compound  case  theory  remark  result
interstitial O near the interface of Si4O5N2 on Si(001)  5.0 Å into the amorphous Si4O5N2 from interface 2, bonded to 1 N + 1 Si at charge 0, bonded to 2 Si at charge -2  r2SCAN  one site in one model; its depth differs with its charge; the same calculation in HSE06 missed its lab check  defect level (0/-2) above E_V of silicon 0.18 eV
interstitial H near the interfaces of the Hf₀.₅Zr₀.₅O₂/SiO₂/Si(001) structure  depth 6.5 Å in Si at interface 1 (top (001) Si face against SiO₂), bonded to 2 Si in charge state +1 and to 1 Si in charge state -1  HSE06  one site in one model; a metastable level; its depth differs with its charge; this method missed its lab check  defect level (+1/0) above E_V of silicon 0.91 eV; CTL (+1/0) depth below the Si CBM 0.22 eV; E_t − E_v (+1/0), a-SiO₂ 4.88 eV; CTL (+1/0) depth below the a-SiO₂ CBM 2.59 eV; E_t − E_v (+1/0), a-Hf₀.₅Zr₀.₅O₂ 4.02 eV; CTL (+1/0) depth below the a-Hf₀.₅Zr₀.₅O₂ CBM 1.29 eV
O vacancy near the interface in HfO₂/SiO₂/Si(110)  1.0 Å into the amorphous SiO2 from interface 2, the first interface of SiO2 with HfO2, at a site bonded to 2 Hf + 1 Si  TASK  one site in one model; one charge is only metastable; includes a wider rearrangement of the stack; the same calculation in HSE06 missed its lab check  defect level (+2/0) above E_V of silicon -0.21 eV
near-interface V_O at Si(001)/SiO₂, interface model 3  within a-SiO₂, 2.7 Å beyond interface 1, first shell of 2 Si  HSE06  one site in one model; a metastable level; not converged with the cell's size; this method missed its lab check  defect level (+2/+1) above E_V of silicon 0.04 eV; CTL (+2/+1) depth below the Si CBM 1.09 eV; E_t − E_v (+2/+1), a-SiO₂ 3.63 eV; CTL (+2/+1) depth below the a-SiO₂ CBM 3.84 eV
interstitial H near the Si₃N₄/Si(001) interface  d = 1.3 Å from interface 2 into a-Si₃N₄, bonding: 1 N (q = +1), 1 Si (q = -1)  HISS  one site in one model; one charge is only metastable; its depth differs with its charge; the same calculation in HSE06 missed its lab check  defect level (+1/-1) above E_V of silicon 1.45 eV
interstitial H near the HfO₂/Si(001) interface  depth 3.7 Å in Si at interface 1 (top (001) Si face against HfO₂), bonded to 2 Si in charge state +1 and to 1 Si in charge state -1  HSE06  one site in one model; a metastable level; this method missed its lab check  defect level (+1/0) above E_V of silicon 0.82 eV; CTL (+1/0) depth below the Si CBM 0.30 eV; E_t − E_v (+1/0), a-HfO₂ 3.04 eV; CTL (+1/0) depth below the a-HfO₂ CBM 2.52 eV